Computed values

TiSnS2Se2 (P3m1), P substituting for Se (site 3 of 4), 1 in 16; r²SCAN (remark: doubtful: the moment doesn't fit the electron count, so bands are partly filled on this k-mesh); net μ_spin per cell 0.779 μ_B; largest local spin magnetic moment μ_spin 0.203 μ_B
NO2TiY (I212121), V_Ti^{0} center, 40-site supercell; GGA-PBEsol; net μ_spin per cell 2 μ_B; largest local spin magnetic moment μ_spin 0.293 μ_B
rocksalt AsIn, Mn_In center, on 1 of 16 sublattice sites; GGA-PBEsol (remark: doubtful); net μ_spin per cell 2.443 μ_B
Cd2CsRb3Sn2 (Pm), V_Sn^{0} center (8-fold site), 32-site supercell; AM05 (remark: doubtful); net μ_spin per cell 0.461 μ_B; largest local spin magnetic moment μ_spin 0.021 μ_B
Pb7S4Se3 (P1), Se_Pb^{0} center (site 3 of 7), 28-site supercell; GGA-PBEsol (remark: doubtful); net μ_spin per cell 0.167 μ_B; largest local spin magnetic moment μ_spin 0.063 μ_B
BCo (I41/amd), Fe_Co center, on 1 of 16 sublattice sites; GGA-PBEsol (remark: doubtful); net μ_spin per cell 2.776 μ_B
Hf2S8TiZr (P3m1), V_S^{0} center (site 6 of 8), 36-site supercell; SCAN+rVV10; net μ_spin per cell 1.972 μ_B; largest local spin magnetic moment μ_spin 0.571 μ_B
Y8CGe3Te4 (R-3m), neutral Te vacancy (site 2 of 2), 32-atom cell; r2SCAN+rVV10 (remark: doubtful: the moment doesn't fit the electron count, so bands are partly filled on this k-mesh); net μ_spin per cell 0.977 μ_B; largest local spin magnetic moment μ_spin 0.030 μ_B
Cd3SeTe2 (P63mc), Sb_Te center (site 2 of 2), on 1 of 12 sublattice sites; HSE (remark: doubtful: a missing or small moment may come from starting with too little spin, or none); net μ_spin per cell 0.000 μ_B; largest local spin magnetic moment μ_spin 0.000 μ_B
Cl2Co3O10Se4 (C2/m), V_O^{0} center (site 2 of 3), 38-site supercell; r²SCAN; net μ_spin per cell 18 μ_B; largest local spin magnetic moment μ_spin 2.636 μ_B
Al2CaO6Si (Cc), Cd_Al center (4-fold site), on 1 of 8 sublattice sites; r²SCAN; net μ_spin per cell 1 μ_B; largest local spin magnetic moment μ_spin 0.435 μ_B
Ba2ZrTiO6 (Fm-3m), neutral Ti interstitial, 40-atom cell; r2SCAN+D3(BJ)-ATM (remark: doubtful: the moment doesn't fit the electron count, so bands are partly filled on this k-mesh); net μ_spin per cell 3.116 μ_B; largest local spin magnetic moment μ_spin 1.372 μ_B
Ca3MnN3 (Cmcm), neutral N vacancy (6-fold site), 56-atom cell; LDA (remark: doubtful); net μ_spin per cell 0.989 μ_B
Cu2O5S (C2/m), P_O center (site 3 of 4), on 1 of 20 sublattice sites; SOGGA (remark: doubtful: the moment doesn't fit the electron count, so bands are partly filled on this k-mesh); net μ_spin per cell 3.784 μ_B; largest local spin magnetic moment μ_spin 0.596 μ_B
zincblende GeSi (F-43m), Nb_Si center, on 1 of 27 sublattice sites; CAM-B3LYP; net μ_spin per cell 1 μ_B; largest local spin magnetic moment μ_spin 0.690 μ_B
D03 AlFe3, Ag_Fe center (next to 8 Fe), on 1 of 24 sublattice sites; r²SCAN (remark: doubtful); net μ_spin per cell 57.42 μ_B
ilmenite-type O3SiZn (R-3), As_Si center, on 1 of 8 sublattice sites; r2SCAN+D3(BJ); net μ_spin per cell 1 μ_B; largest local spin magnetic moment μ_spin 0.259 μ_B
KLaTi2O6 (P4/mmm), N substituting for O (site 2 of 3), 8.33% N; GGA-PBEsol; net μ_spin per cell 1.001 μ_B; largest local spin magnetic moment μ_spin 0.453 μ_B
chalcopyrite CuInSe2 (I-42d), Ru_In center, on 1 of 8 sublattice sites; GGA-PBEsol (remark: doubtful); net μ_spin per cell 0.174 μ_B; largest local spin magnetic moment μ_spin 0.106 μ_B
NbO5V (Pnma), Hf_Nb center, on 1 of 4 sublattice sites; GGA-PBEsol (remark: doubtful); net μ_spin per cell 0.079 μ_B; largest local spin magnetic moment μ_spin 0.025 μ_B
LaSe2 (C2/m), Sb_Se center (next to 4 La and 1 Se), on 1 of 16 sublattice sites; PBEsol+D3(BJ) (remark: doubtful: the moment doesn't fit the electron count, so bands are partly filled on this k-mesh); net μ_spin per cell 0.851 μ_B; largest local spin magnetic moment μ_spin 0.330 μ_B
F6GaRu (R-3), Cu_i^{0} center, 32-site supercell; r²SCAN; net μ_spin per cell 3 μ_B; largest local spin magnetic moment μ_spin 0.541 μ_B
HfS3 (P21/m), Cd_S center (site 3 of 3), on 1 of 24 sublattice sites; LDA (remark: doubtful); net μ_spin per cell 0.001 μ_B
Pb5Se6Sn (P-3m1), V_Pb^{0} center (site 2 of 3), 36-site supercell; LDA (remark: doubtful: the moment doesn't fit the electron count, so bands are partly filled on this k-mesh); net μ_spin per cell 0.671 μ_B; largest local spin magnetic moment μ_spin 0.025 μ_B